Calculated properties

compound  symmetry  system  functional  remark  result
Hf0.5Zr0.5O2/SiO2/(001) Si heterostructure  -  O atom (bonded to 1 H at 0.97 Å, 1 Si at 1.69 Å and 1 Zr at 2.21 Å; bonded to the added H; 0.6 Å into the amorphous SiO2 from the SiO2/Hf0.5Zr0.5O2 interface nearest the channel's lower face) at interstitial H (charge +1; 1.2 Å into the amorphous SiO2 from the SiO2/Hf0.5Zr0.5O2 interface nearest the channel's lower face) in a stack  HSE06 ΔSCF  atoms' shifts narrowly missed their lab check; one small model of the interface  core-level O 1s binding-energy shift (relative to the same atom without the defect) 3.40 eV
a-HfO2/1L-MoS2 heterostructure  -  O atom (bonded to 3 Hf at 2.03 to 2.19 Å; 4.4 Å from the defect's centre; 6.6 Å into the amorphous HfO2 from the interface) at an O vacancy (charge +2; 5.1 Å into the amorphous HfO2 from the interface) in a stack  PBEsol ΔSCF on HSE06+D3(BJ) geometries  atoms' shifts narrowly missed their lab check; one small model of the interface; includes a wider rearrangement of the stack  core-level O 1s binding-energy shift (relative to the same atom without the defect) 0.84 eV; initial-state part of the O 1s shift (relative to the same atom without the defect) 0.81 eV; final-state (screening) part of the O 1s shift (relative to the same atom without the defect) 0.03 eV
alpha-quartz GeO2  P3121, trigonal  Al–H defect pair (Al_Ge–H_i), charge 0, atom: O with 1 H at 0.99 Å, 1 Ge at 1.82 Å and 1 Al at 1.89 Å, 1.0 Å from the defect  PBEsol ΔSCF on r2SCAN geometries  such values missed their lab check  core-level O 1s binding-energy shift (relative to the perfect crystal) 1.94 eV
amorphous HfO2/amorphous Al2O3 heterostructure  -  O atom (bonded to 3 Hf at 2.04 to 2.26 Å; 4.1 Å from the defect's centre; 4.2 Å into the amorphous HfO2 from the interface) at an O vacancy (charge +2; 0.5 Å into the amorphous HfO2 from the interface) in a stack  HSE06 ΔSCF  atoms' shifts narrowly missed their lab check; one small model of the interface; includes a wider rearrangement of the stack; atoms move off their sites  core-level O 1s binding-energy shift (relative to the mean line inside the amorphous HfO2 without the defect) 0.64 eV
ZrSiO4  I41/amd, tetragonal  P–H defect pair (P_Si–H_i), charge -2, atom: O with 1 P at 1.81 Å and 2 Zr at 2.05 Å, 1.8 Å from the defect  PBEsol ΔSCF on r2SCAN geometries  such values missed their lab check  core-level O 1s binding-energy shift (relative to the perfect crystal) -1.56 eV
β-Ga2O3  C2/m  K on Ga's site, charge -2, on the Ga site with 6 O at 1.94 to 2.07 Å, atom: O with 2 Ga at 1.76 Å and 1 K at 2.29 Å, 2.3 Å from the defect  HSE06 ΔSCF on r2SCAN geometries  such values missed their lab check  core-level O 1s binding-energy shift (relative to the same site in the perfect crystal) -1.94 eV; core-level O 1s binding-energy shift (relative to the mean over O's sites in the perfect crystal) -1.81 eV
amorphous oxide with a metal composition of In:Ga:Zn = 2:1:3  -  O atom (neighbours Zn at 2.04 Å (which has 5 O), In at 2.07 Å (4 O), In at 2.12 Å (5 O), Zn at 2.14 Å (5 O); 2.73 Å from the defect) at an O vacancy (charge 0; the missing O was bonded to 2 In and 1 Zn; nearest metals In at 1.7 Å, In at 2.2 Å, Zn at 2.4 Å, In at 3.0 Å and In at 3.1 Å)  r2SCAN ΔSCF  not checked against measurements; a learned potential made the glass  core-level O 1s binding-energy shift (relative to its element's mean in the defect-free film) -0.15 eV
Si4O5N2/Si(001) interface  -  O atom (bonded to 2 Si at 1.63 to 1.65 Å with an angle of 168°; 5.4 Å from the defect's centre; 0.5 Å into the amorphous Si4O5N2 from the interface) at an N vacancy (charge -1; 1.6 Å into the amorphous Si4O5N2 from the interface) in a stack  r2SCAN ΔSCF on HSE06 geometries  atoms' shifts narrowly missed their lab check; one small model of the interface  core-level O 1s binding-energy shift (relative to the same atom without the defect) -0.26 eV
metal-insulator-metal stack of monoclinic (010) ZrO2 with (001) TiN electrodes and an additional oxygen dose of 5.5 × 10¹⁴ atoms/cm²  -  O atom (bonded to 1 Mg at 2.06 Å and 3 Zr at 2.10 to 2.30 Å; bonded to the added Mg; 4.4 Å into the monoclinic ZrO2(010) from the electrode's outer plane) at Mg on Zr's site (3.2 Å into the monoclinic ZrO2(010) from the electrode's outer plane) in a stack  r2SCAN ΔSCF  atoms' shifts narrowly missed their lab check; one small model of the interface; includes a wider rearrangement of the stack; the shift's zero is unsure by a few tenths of an eV  core-level O 1s binding-energy shift (relative to the mean line 3 to 5.5 Å from the metal in the monoclinic ZrO2(010) without the defect) 0.14 eV
amorphous oxide with a metal composition of In:Ga:Zn = 2:3:1  -  O atom (neighbours Ga at 1.92 Å (which has 4 O), Ga at 1.97 Å (5 O), Ga at 1.98 Å (4 O), In at 2.43 Å (6 O)), defect-free, melt-quenched sample 6  LAK ΔSCF on r2SCAN geometries  not checked against measurements; a learned potential made the glass  core-level O 1s binding-energy shift (relative to its element's mean in the defect-free film) 0.55 eV
amorphous Ta2O5 with a surface OH density of 4.7 nm⁻²  -  O atom (in C6H19N3OTa; bonded to H and Ta; accepting an H bond from O, donating an H bond to O) of the adsorbed product of the step O-Ta(NMe2)4* + H2O → O-Ta(NMe2)3(OH)* + HNMe2 (earlier: Ta(NMe2)5 binds at O-H and loses NMe2 as HNMe2), θ = 0.79 nm⁻²  PBEsol ΔSCF on r2SCAN+rVV10 geometries  not checked against measurements; one small patch, and a learned potential made the glass; the surface is metastable, as it has a lower form; the product may have lower forms  core-level O 1s binding-energy shift (relative to O bonded to 2 H in gaseous H2O) -3.93 eV
amorphous Al2O3/amorphous SiO2 heterostructure  -  O atom (bonded to 3 Al at 1.78 to 1.92 Å; 2.7 Å from the defect's centre; 0.5 Å into the amorphous Al2O3 from the interface) at interstitial O (charge -2; 0.4 Å into the amorphous SiO2 from the interface) in a stack  HSE06 ΔSCF  atoms' shifts narrowly missed their lab check; one small model of the interface; includes a wider rearrangement of the stack; atoms move off their sites; a lower structure may be missing  core-level O 1s binding-energy shift (relative to the mean line inside the amorphous Al2O3 without the defect) -2.23 eV
simulation model 2 of a non-crystalline SiO2 layer over non-crystalline InGaZnO4  -  O atom (bonded to 1 Ga at 1.82 Å, 1 Zn at 1.98 Å and 1 In at 2.05 Å; 2.1 Å from the defect's centre; 1.8 Å into the amorphous InGaZnO4 from the interface) at a Ga vacancy with added H (charge -2; 1.1 Å into the amorphous InGaZnO4 from the interface) in a stack  PBEsol ΔSCF on HSE06 geometries  atoms' shifts narrowly missed their lab check; one small model of the interface; includes a wider rearrangement of the stack; atoms move off their sites  core-level O 1s binding-energy shift (relative to the same atom without the defect) -1.44 eV; initial-state part of the O 1s shift (relative to the same atom without the defect) -1.50 eV; final-state (screening) part of the O 1s shift (relative to the same atom without the defect) 0.06 eV
model 3 of the SiO2/Si(001) interface  -  O atom (bonded to 2 Si at 1.61 to 1.65 Å with an angle of 162°; 4.6 Å from the defect's centre; 0.6 Å into the amorphous SiO2 from the interface) at a Si vacancy with added H (charge +1; 3.1 Å into the Si from the interface) in a stack  HSE06 ΔSCF  atoms' shifts narrowly missed their lab check; one small model of the interface; atoms move off their sites  core-level O 1s binding-energy shift (relative to the mean line inside the amorphous SiO2 without the defect) 0.20 eV
NH2- and NH-covered beta-phase Si3N4(0001) (6.0 and 6.0 per nm², respectively)  -  O atom (in a molecule with no bond to the surface; bonded to C; accepting an H bond from N) of intact adsorbed tBuCOOH, θ = 0.67 nm⁻²  PBEsol ΔSCF on r2SCAN+rVV10 geometries  not checked against measurements  core-level O 1s binding-energy shift (relative to O bonded to C in gaseous tBuCOOH) -2.22 eV
HfO2/SiO2 on (001) Si0.75Ge0.25 coherently strained to silicon  -  O atom (bonded to 2 Si at 1.65 to 1.66 Å with an angle of 144°; 5.8 Å from the defect's centre; 0.1 Å into the Si0.75Ge0.25 from the Si0.75Ge0.25/SiO2 interface at the channel's upper face) at interstitial H (charge 0; spin moment 1 μB; 1.4 Å into the amorphous SiO2 from the Si0.75Ge0.25/SiO2 interface at the channel's upper face) in a stack  r2SCAN ΔSCF on HSE06 geometries  atoms' shifts narrowly missed their lab check; one small model of the interface; the alloy is an ordered stand-in; the mean of any spin-split line; includes this model's interface dipole  core-level O 1s binding-energy shift (relative to the mean line inside the amorphous SiO2 on the channel's upper face without the defect) -1.01 eV